Simulation summary

LaPd₂Ga₂ in I4/mmm / r2SCAN+SOC (remark: doubtful: it includes the strain energy of another functional's geometry) / formation energy per atom -0.84 eV per atom
TiTaNbC₃ in I4mm / DFT (PBEsol) / formation energy per atom -0.78 eV per atom
Ru3Pd in Pm-3m / DFT (PBEsol) / formation energy per atom 0.23 eV per atom
GeSSe in P3m1 / DFT-LDA / formation energy per atom -0.24 eV per atom
TaMo in Pm-3m / PET-OMAD-S (machine-learned potential) / formation energy per atom -0.17 eV per atom
CaCP2 in R-3m / DFT-LDA / formation energy per atom 0.07 eV per atom
Ti₃CN in R3m / PET-OMat-S (machine-learned potential) / formation energy per atom -1.16 eV per atom
LaPb₃ in Pm3̄m / optB88-vdW / formation energy per atom -0.42 eV per atom; vs measured: formation enthalpy = -49.18 kcal/mol (AuCu3 type, 298 K, DTA)